Computed values

compound & system & method & maximum power factor per unit relaxation time (PF/τ) at room temperature [×10¹⁰ W/(m K² s)] & maximum power factor per unit relaxation time (PF/τ) at 600 K [×10¹⁰ W/(m K² s)] & maximum power factor per unit relaxation time (PF/τ) at 900 K [×10¹⁰ W/(m K² s)] \\
\hline
CdI2-type zirconium diselenide & mobile holes (h⁺) & HSE06 + spin-orbit coupling & 7.7 & 23 & 39 \\